Calculated properties

Q: What does r²SCAN+rVV10 give for a bilayer of H-MoSeTe (Te-Mo-Se from the bottom) on H-MoSeTe (Se-Mo-Te from the bottom) with its upper layer shifted 1/6 of the cell's long diagonal from AbA AbA stacking (sites lettered from the bottom, anions in capitals, AbA BcB is at 1/3) (remark: not checked against measurements)?
A: The total energy minus that of the AbA BcB stacking sequence is 42.44 meV per unit cell, the vdW gap d_vdW (atomic plane to atomic plane) is 4.021 Å and the electrostatic potential difference (vacuum above minus vacuum below) is -4.6 mV.

Task: estimate the r²SCAN result for W_Si in cubic Mo3Si (Pm-3n) (remark: not checked against measurements).
Answer: heat of solution of tungsten (references: bulk W and bulk Si) 2.39 eV

Q: What does r²SCAN give for a substitutional fluorine impurity (F_O) in amorphous In-Ga-Zn-O of composition In:Ga:Zn = 2:1:1 (where the host O had one 1.94 Å bond to Zn and three bonds to In of 2.12, 2.14 and 2.19 Å) (remark: a learned potential made the glass; not checked against measurements; one site in one model)?
A: The Fermi level, counted upwards from the conduction band minimum, at which the ion takes two electrons and parts into a neutral O vacancy and a distant ion (charge +1) is 0.86 eV.

Q: What does r²SCAN give for an In atom (bonded to 6 O; 2.25 Å from the defect) at an O vacancy with one H 3.9 Å away (charge -1; as H on metal; the missing O was bonded to 1 In, 2 Ga and 1 Zn; the metals nearest to the vacant site are Ga at 1.8 Å, In at 2.0 Å, In at 2.2 Å, Zn at 2.5 Å and In at 3.2 Å) in amorphous indium gallium zinc oxide with an atomic ratio of In:Ga:Zn = 1:2:1 (remark: not checked against measurements; a learned potential made the glass; the structure isn't a minimum in HSE06; metals trap two of the electrons, and in HSE06 such forms are almost never as stable as charge +1; without the cell's charged background, about 0.2 eV higher per unit of positive charge; with the core hole its sign may differ)?
A: The initial-state chemical shift of the In 1s binding energy from its mean in the defect-free film is -0.12 eV and the In 1s BE shift (initial state only, same atom, defective minus pristine) is 0.28 eV.

Q: What does PBEsol on r²SCAN geometries give for one impact of a neutral 15 eV Ar atom on clean Si0.5Ge0.5(100) with the p(2×2) buckled-dimer reconstruction (at normal incidence, lateral offsets 0.80 Å from Ge at the top and 1.81 Å from Ge 1.5 Å down from the top, surface at 0 K, at F_max on the projectile) (remark: not checked against measurements; one trajectory, not a mean)?
A: The potential energy with respect to the substrate at rest and the projectile at infinite separation is 6.82 eV.

Task: estimate the binary-encounter-Bethe (BEB) theory on G0W0 levels//ωB97X-D3(BJ) result for gaseous AlMe2(CH2SiMe3) (name: dimethyl(trimethylsilylmethyl)aluminium) (remark: not checked against measurements).
Answer: total electron-impact ionization cross section at 70 eV 26.2 Å², total electron-impact ionization cross section at 100 eV 24.9 Å², total electron-impact ionization cross section at 200 eV 19.1 Å², total electron-impact ionization cross section at 500 eV 10.9 Å² and total electron-impact ionization cross section at 1000 eV 6.50 Å²

Q: What does binary-encounter-Bethe (BEB) theory on G0W0 levels//ωB97X-D3(BJ) give for gaseous GaCl2Br (name: bromodichlorogallium) (remark: not checked against measurements)?
A: The total electron-impact ionization cross section at 100 eV is 12.5 Å², the total electron-impact ionization cross section at 200 eV is 9.88 Å², the total electron-impact ionization cross section at 500 eV is 5.92 Å² and the total electron-impact ionization cross section at 1000 eV is 3.66 Å².

Task: estimate the r²SCAN result for a V_O–H pair near the amorphous Al2O3/β-Ga2O3(-201) heterointerface (within non-crystalline Al2O3, 5.0 Å from interface no. 1) (remark: one site in one model; a lower structure may be missing; the passivant doesn't stay bonded at the defect; not checked against measurements).
Answer: passivation reaction energy (negative if exothermic) exchanging atoms with H2 molecules (Fermi level at mid-gap of β-Ga2O3) -0.29 eV

Q: What does r²SCAN give for interstitial Mo in amorphous Sc2O3 (in charge state +4, mean value across supercells) (remark: a learned potential made the glass)?
A: The Mo Bader charge, initial configuration of migration is 2.27 e, the initial-state total magnetic moment for migration is 2 Bohr magnetons, the first-neighbor distance of Mo at the starting point of the migration path is 1.99 Å and the deformation energy of the glass, initial site of the hop is 8.04 eV.

Q: What does r²SCAN give for Ga-site Cr at a perfect 60° dislocation with Ga core in cubic GaAs (F-43m) (Burgers vector 1/2⟨110⟩, line along ⟨110⟩, glide plane (111), core structure: glide set, with a 5/7 ring and a single period, one defect per 16.0 Å of line) (remark: not checked against measurements)?
A: The Fermi level above the bulk VBM at which the defect in the bulk changes between charge states +1 and 0 is 0.17 eV and the Fermi level above the bulk VBM at which the defect in the bulk changes between charge states 0 and -1 is 0.65 eV.

Task: estimate the HSE06-D3//r²SCAN+rVV10 result for HfCp(NMe2)3 adsorbed on a free monolayer of WS2 (non-dissociative adsorption, θ = 0.72 nm⁻²) (remark: not checked against measurements).
Answer: adsorption energy E_ads (negative = exothermic) -1.12 eV

Task: estimate the HSE06 ΔSCF result for a Hf atom (bonded to 5 O at 1.89 to 2.20 Å; 2.8 Å into the amorphous HfO2 from the SiO2/HfO2 interface nearest the channel's lower face) in a stack of HfO2/SiO2/Si(001) (remark: atoms' shifts narrowly missed their lab check; one small model of the interface; a final state kept from drawing electrons into an empty level; the frozen core made Hf's shifts 21% too large in test molecules).
Answer: Hf 4f core-level shift with respect to the mean binding energy in the a-HfO2 interior -0.06 eV

Q: What does r²SCAN-D4//ωB97X-D3(BJ) give for the gas-phase ion-pair formation e⁻ + As(NH2)(NHtBu)2 → As(NH2)(NHtBu)⁻ + NHtBu⁺ (rearranged) + e⁻ (remark: not checked against measurements)?
A: The thermochemical reaction threshold ΔE(0 K) is 6.89 eV.

Task: estimate the r²SCAN+rVV10 result for the reaction WF6 → WF5* + F* (dissociative adsorption) on Nb(110) clean surface (1.23 nm² slab cell) (remark: this method missed its lab check on barriers; a structure isn't fully relaxed; other bonds change too).
Answer: activation barrier from the start of the path 0.05 eV, saddle-point energy relative to the separated reactants -3.11 eV and Ea,rev 2.37 eV

Task: estimate the ωB97M-V/SMD//B3LYP-D4 with 12 explicit outer waters result for [WO3(C6H4O2)(H2O)]2- + C6H6O2 = [WO2(C6H4O2)2]2- + 2 H2O (aqueous) (ligand, in any protonation state: catecholate) (remark: not checked against measurements, and ωB97M-V/SMD's mean absolute error on binding constants is 2.5 log units).
Answer: log Keq at 25 °C 4.5 and ΔG° of reaction at 25 °C -25.6 kJ/mol

Task: estimate the PBEsol on r²SCAN geometries result for diffusion of interstitial In in hexagonal MoC (P-6m2) (remark: not checked against measurements).
Answer: in-plane migration barrier, (001) plane 2.36 eV, upper bound on the migration barrier for three-dimensional diffusion 4.25 eV, dissolution energy of In at the rate-limiting saddle point (reference: bulk indium) 14.20 eV, true interstitial energy above the ground-state configuration on a host lattice site 2.03 eV and direct interstitial hopping barrier (no intermediate substitutional configuration) 3.60 eV